DFT results

- P at the Cu(111)/B1-TaN(111) CSL interface (Ta termination), Γ = 1/0.72 atoms/nm², 13:9 interface supercell, twisted by 13.9°, TaN lattice strained -2.3% and -2.3%: DFT (r2SCAN) (remark: this method missed its lab check; an idealized interface, with no sites tried inside the TaN; the partner has distorted; the conductor would break within itself first) ΔW_sep per solute atom (Rice-Wang), solute on the Cu fracture surface, negative for embrittlement 0.15 eV, segregation-induced change in ideal work of fracture per unit area, solute ending up on the Cu fracture surface 0.03 J m⁻²
- interstitial B at the coincidence interface of tetragonal MoSi2(110) with N-terminated wurtzite AlN(000-1), Γ = 1/0.71 atoms/nm², 4:9 interface supercell, twisted by 0.1°, AlN lattice strained -2.8% and -3.1%: RPBE (remark: the same calculation in r2SCAN missed its lab check; an idealized interface, with no sites tried inside the AlN; the fracture surfaces are metastable; the conductor would break within itself first; includes a transfer of charge that parted faces wouldn't have) change in ideal work of separation per segregant atom, Rice-Wang thermodynamic model, segregant on the AlN fracture surface (negative if embrittling) -4.13 eV